- Ti5Si3(10-10) [P63/mcm]/Zn2SnO4(100) [Imma] [spinel (110)] interface: r2SCAN+rVV10 with HSE06 band edges (remark: this method failed a lab check: a barrier's change between two metals on one substrate) n-SBH -0.240 eV, p-SBH 3.06 eV
- P63/mmc Ru(0001) on P42/mnm MgF2(101): r2SCAN+rVV10 with HSE06 band edges (remark: this method failed a lab check: a barrier's change between two metals on one substrate) n-SBH 3.52 eV, p-SBH 6.11 eV
- KCl(110) [Fm-3m] on top of CdZnTe2(100) [P-4m2] [zincblende (110)], lattice match 4: r2SCAN+rVV10 work per unit area to separate the interface into two free surfaces 0.532 J/m2, shortest interatomic distance across the interface 2.66 Å, potential step due to the interface dipole -1.76 eV
- I41/amd MoB(001) on Pnma BiF3(010): r2SCAN+rVV10 (remark: this method failed a lab check: work of separation) work per unit area to separate the interface into two free surfaces 1.00 J/m2
- MnF2(100) [P42/mnm] covered by InGaAs2(112) [P-4m2] [zincblende (110)]: r2SCAN+rVV10 with HSE06 band edges valence band step from the substrate to the film 2.17 eV, conduction band step from the substrate to the film -2.09 eV
- NdPt2(110) [Fd-3m]/InF3(01-12) [R-3c] interface: r2SCAN+rVV10 with HSE06 band edges (remark: this method failed a lab check: a barrier's change between two metals on one substrate; 4f levels left out) n-SBH 0.0136 eV, p-SBH 6.42 eV
- MgF2(110) [P42/mnm] on top of GaN(110) [F-43m]: r2SCAN+rVV10 work per unit area to separate the interface into two free surfaces 0.572 J/m2, shortest interatomic distance across the interface 1.97 Å, potential step due to the interface dipole 0.704 eV
- Ti3Al(10-10) [P63/mmc] on top of MgI2(0001) [P-3m1]: r2SCAN+rVV10 (remark: this method failed a lab check: work of separation) work per unit area to separate the interface into two free surfaces 0.479 J/m2
- P21/c Co2Al9(101) on P21/m V2O5(001): r2SCAN+rVV10 (remark: this method failed a lab check: work of separation) work per unit area to separate the interface into two free surfaces 2.96 J/m2
- TiN(100) [Fm-3m] on top of Sr3Ti2O7(001) [I4/mmm]: r2SCAN+rVV10 shortest interatomic distance across the interface 1.95 Å, potential step due to the interface dipole 1.37 eV
- LiI(100) [Fm-3m] on top of KDyS2(10-14) [R-3m]: r2SCAN+rVV10 work per unit area to separate the interface into two free surfaces 0.600 J/m2, shortest interatomic distance across the interface 2.43 Å, potential step due to the interface dipole 0.588 eV
- CdZnTe2(100) [P-4m2] [zincblende (110)] covered by CdTe(110) [F-43m]: r2SCAN+rVV10 with HSE06 band edges valence band step from the substrate to the film -0.0727 eV, conduction band step from the substrate to the film -0.311 eV
- Cd(10-10) [P63/mmc]/SrHfO3(010) [Pnma] interface: r2SCAN+rVV10 with HSE06 band edges (remark: this method failed a lab check: a barrier's change between two metals on one substrate) n-SBH 1.93 eV, p-SBH 3.82 eV
- TaN(100) [Fm-3m] on top of HfSiO4(110) [I41/amd]: r2SCAN+rVV10 (remark: this method failed a lab check: work of separation) work per unit area to separate the interface into two free surfaces 1.48 J/m2
- tetragonal Sr3Sc2O6 (101) (space group I4/mmm): DFT-r2SCAN VBM depth below vacuum 4.65 eV
- rhombohedral ZrTa3Re4 (space group R3m): DFT-r2SCAN crystallographic density D_x 16.57 g/cm³, signed distance to the hull of all other phases (positive above) 253 meV/atom, atomization energy per atom 7.69 eV atom⁻¹, Fermi-level density of states 1.04 per eV per atom
- NdGaO3(100) [Pnma] covered by ZnSe(110) [F-43m], lattice match 2: r2SCAN+rVV10 with HSE06 band edges (remark: 4f levels left out) valence band step from the substrate to the film 2.78 eV, conduction band step from the substrate to the film -0.552 eV
- NaTa0.25Sb0.75O3/PbTiO3 interface, (001) orientation, at the in-plane lattice constant of SrHf0.25Ti0.75O3: a dielectric-dependent hybrid+SOC (remark: this method failed a lab check: barrier for electrons) conduction band step from the first layer to the second layer 0.164 eV
- MoTeS on MoSSe: r2SCAN+rVV10 with HSE06 band edges conduction band step from the bottom layer to the top layer -1.04 eV
- 1L MoTe2 contacted by Pt(100): r2SCAN+rVV10 with HSE06 band edges (remark: this method failed a lab check: a barrier's change between two contacts, against spectra) n-SBH 0.814 eV, p-SBH 0.562 eV
- CaIr/Al2O3: r2SCAN with HSE06 band edges (remark: a learned potential made the glass; doubtful) p-SBH 5.03 eV
- ScB2(10-11) [P6/mmm] on top of BN(110) [F-43m]: r2SCAN+rVV10 shortest interatomic distance across the interface 1.69 Å, potential step due to the interface dipole -1.13 eV
- LiZnP(110) [F-43m] covered by GaAs(110) [F-43m]: r2SCAN+rVV10 with HSE06 band edges valence band step from the substrate to the film 0.128 eV, conduction band step from the substrate to the film -0.418 eV
- Al0.25Ga0.75As/GaAs interface, (001) orientation, at the in-plane lattice constant of GaAs: HSE06+SOC conduction band step from the first layer to the second layer -0.174 eV, valence band step from the second layer to the first layer -0.145 eV, computed energy gap of the first layer 1.62 eV, computed energy gap of the second layer 1.30 eV [expt.: the interface of GaAs with Al0.25Ga0.75As: conduction band offset = 0.2 eV (in size, approximate composition), valence band offset = 0.1 eV (in size, approximate composition)]
- AlN(11-20) [P63mc] covered by BeAl2O4(101) [Pnma]: r2SCAN+rVV10 with HSE06 band edges valence band step from the substrate to the film -1.81 eV, conduction band step from the substrate to the film 0.952 eV
- MgI2(0001) [P-3m1] on top of BeTe(110) [F-43m]: r2SCAN+rVV10 work per unit area to separate the interface into two free surfaces 0.153 J/m2, shortest interatomic distance across the interface 3.94 Å, potential step due to the interface dipole -0.0462 eV
- TaO2(110) [P42/mnm] on top of Te(10-10) [P3121]: r2SCAN+rVV10 shortest interatomic distance across the interface 2.70 Å, potential step due to the interface dipole -0.795 eV
- In0.125Ga0.875N/Al0.5Ga0.5N on GaN(0001): HSE06+SOC (remark: this method failed a lab check: barrier for holes) valence band step from the second layer to the first layer 0.468 eV
- 1L ZrSe2 contacted by Sc(0001): r2SCAN+rVV10 with HSE06 band edges (remark: the sheet didn't stay whole; this method failed a lab check: a barrier's change between two contacts, against spectra) n-SBH 0.286 eV, p-SBH 0.756 eV
- La2O3(0001) [P-3m1] on top of LuPO4(100) [I41/amd]: r2SCAN+rVV10 work per unit area to separate the interface into two free surfaces 1.54 J/m2, shortest interatomic distance across the interface 2.10 Å, potential step due to the interface dipole -1.11 eV
- FePt(101) [P4/mmm] on top of MgH2(101) [P42/mnm]: r2SCAN+rVV10 shortest interatomic distance across the interface 1.68 Å, potential step due to the interface dipole 0.610 eV
- Pd(100) [Fm-3m] on top of KMgF3(100) [Pm-3m]: r2SCAN+rVV10 shortest interatomic distance across the interface 2.52 Å, potential step due to the interface dipole 0.979 eV